Cd6S2Se3Te (P3m1, #156) by LDA → K_0 58 GPa
TaNb2VO10 (P-4, #81), ε_biax = -2.4% in the (001) plane by PBEsol → cell volume per atom 13.1 Å^3/atom
GeSiO4 (Cmmm), +1.5% biaxial strain in the (001) plane by PBE+D3 → cell volume per atom 9.0 Å^3/atom
TaW7N8 (Fmm2) by PET-OMat-S (machine-learned potential) → shear modulus (VRH average) 144.1 GPa, E_VRH 381.3 GPa
MgSnO2 (Pmm2), Pmm2 order with 67% unlike pairs by r2SCAN0 (remark: doubtful: it includes the strain energy of another functional's geometry) → energy relative to the ordered Imma structure 15.94 meV atom⁻¹
ordered Ta0.5Nb0.5N (Imm2, #44), ε_biax = +1.5% in the (001) plane by HSE06@PBE → theoretical minimum direct band gap 1.098 eV
ScBaPI2 (P-6m2, #187), at a pressure of 6 GPa by r²SCAN → CBM effective mass 1.02 m_e
Fe5Co2 (Fmmm), +0.8% biaxial strain in the (001) plane by PBEsol → lattice parameter a 2.811 Å, unit-cell edge length b 3.993 Å, length of lattice vector c 27.57 Å, crystal density 8.523 g/cm^3, nearest-neighbor distance averaged over all atoms 2.413 Å, shortest Fe–X distance (X in the first shell) 2.408 Å
Mo2ReS5Se (P3m1), +3.6% shear strain between [1-100] and [0001] by PBE+D3(BJ) → nearest-neighbor distance averaged over all atoms 2.407 Å, shortest Se–X distance (X in the first shell) 2.517 Å, first-shell Se bond distance (max.) 2.523 Å
VTaO4 (Cmc21), at 10 GPa by mBJ → highest spin moment of any atom 1.778 μB
ordered In0.5Ga0.25Al0.25N (P3m1, #156), uniaxially strained by +1.2% along [0001] by PBE0@PBE → theoretical VBM–CBM gap 2.00 eV
InS (P-6m2) by PBE+D3(BJ) → crystal density 4.651 g/cm^3, nearest-neighbor distance averaged over all atoms 2.534 Å, lattice parameter a 3.882 Å, length of lattice vector c 16.07 Å, average distance from the S site to its 3 nearest neighbors 2.534 Å [expt.: InS (Pnnm): density 5.18 g/cm³]
rock-salt RbCl (Fm-3m) by PBE+D3(BJ) → average high-frequency dielectric constant 2.336, orientationally averaged refractive index in the long-wavelength limit 1.528, linear birefringence (e-ray index minus o-ray index) 0.000 [expt.: electronic permittivity 2.19, refractive index 1.549 (at 300 nm)]
ordered RbTa0.5Nb0.5O3 (Fm-3m, #225) by LDA → cell volume per atom 12.8 Å^3/atom
CdCl2, sheet by SCAN → average in-plane Young's modulus Y_2D 32.53 N/m
ordered InGa0.5Al0.5Se3 (P-6m2, #187) by r²SCAN → lowest optical phonon frequency at Γ (imaginary shown as negative) -115.8 cm⁻¹